irarsite (IrAsS) (space group P213) was studied in Slack's formula on r²SCAN's elastic constants, where its κL (Slack, 300 K) equals 24.9 W m⁻¹ K⁻¹.